{"compound": "gaseous La(NMe2)3", "system": "name: tris(dimethylamido)lanthanum", "method": "ωB97M-V without VV10//ωB97X-D3(BJ)", "dipole moment [D]": 0.25}